Mn3Pt5 [P2/m], neutral H interstitial, 32-atom cell, Mn-rich; r²SCAN; formation energy E_f 0.39 eV
VTaO₅(100) slab [P4/n], 6.8 Å film; GGA-PBEsol; ionization potential 7.51 eV